Calculated properties

* SrAlSiH (P3m1): r²SCAN density 3.12 g/cm^3, energy relative to the most stable decomposition products -54 meV/atom, crystal binding energy relative to isolated atoms 3.62 eV atom⁻¹
* Ir<sub>2</sub>LuPa (Amm2): PBE density 15.79 g/cm^3, energy relative to the most stable decomposition products -12 meV/atom, crystal binding energy relative to isolated atoms 7.35 eV atom⁻¹, DOS at E<sub>F</sub> 0.86 per eV per atom
* Mn3Co4Sn (Im-3m): r²SCAN density 8.71 g/cm^3, crystal binding energy relative to isolated atoms 4.06 eV atom⁻¹, DOS at E<sub>F</sub> 0.50 per eV per atom
* praseodymium metaborate (PrB<sub>3</sub>O<sub>6</sub>) (C2/c): r2SCAN+rVV10 density 4.38 g/cm^3, energy relative to the most stable decomposition products 10 meV/atom
* ClHfSi<sub>3</sub>Ta (Cmcm): r2SCAN+rVV10 density 7.90 g/cm^3, crystal binding energy relative to isolated atoms 5.77 eV atom⁻¹, DOS at E<sub>F</sub> 0.344 per eV per atom
* VPO4·H2O (C2/c): r2SCAN+U density 3.11 g/cm^3, energy relative to the most stable decomposition products -18 meV/atom
* B<sub>4</sub>Ba<sub>3</sub>O<sub>17</sub>Si<sub>4</sub> (C2/c): r²SCAN density 4.03 g/cm^3, energy relative to the most stable decomposition products 28 meV/atom, crystal binding energy relative to isolated atoms 6.50 eV atom⁻¹
* BiLiNp (P4/nmm): r²SCAN density 9.54 g/cm^3, energy relative to the most stable decomposition products -2 meV/atom, crystal binding energy relative to isolated atoms 3.38 eV atom⁻¹, DOS at E<sub>F</sub> 0.37 per eV per atom
* BiNaTl<sub>2</sub> (P4<sub>2</sub>/mmc): r²SCAN density 8.87 g/cm^3, energy relative to the most stable decomposition products 9 meV/atom, crystal binding energy relative to isolated atoms 2.08 eV atom⁻¹, DOS at E<sub>F</sub> 0.19 per eV per atom
* CsVI3 (P63/mmc): r²SCAN density 4.68 g/cm^3, energy relative to the most stable decomposition products -34 meV/atom, crystal binding energy relative to isolated atoms 3.09 eV atom⁻¹
* WSe2 (Pnma): PBE density 7.56 g/cm^3, energy relative to the most stable decomposition products 92 meV/atom, crystal binding energy relative to isolated atoms 5.02 eV atom⁻¹, DOS at E<sub>F</sub> 0.15 per eV per atom; vs lab value: WSe2 (P63/mmc): density 9.2 g/cm³, cohesive energy 5.13 eV per atom (heats of formation)
* Hf<sub>5</sub>MgTe<sub>2</sub> (I4/mcm), no spin: r2SCAN+rVV10 density 11.54 g/cm^3, crystal binding energy relative to isolated atoms 5.31 eV atom⁻¹, DOS at E<sub>F</sub> 0.81 per eV per atom
* double perovskite barium nickel tungstate: r2SCAN+rVV10 density 7.84 g/cm^3, energy relative to the most stable decomposition products -40 meV/atom, crystal binding energy relative to isolated atoms 6.18 eV atom⁻¹
* WC-type zirconium monosulfide (P-6m2): HSEsol density 5.95 g/cm^3
* B<sub>3</sub>LaNi<sub>2</sub> (C2/m), no spin: r²SCAN density 6.57 g/cm^3, crystal binding energy relative to isolated atoms 5.77 eV atom⁻¹, DOS at E<sub>F</sub> 0.438 per eV per atom
* L-antimony(III) oxyfluoride: r2SCAN+rVV10 density 5.38 g/cm^3, energy relative to the most stable decomposition products -9 meV/atom, crystal binding energy relative to isolated atoms 4.12 eV atom⁻¹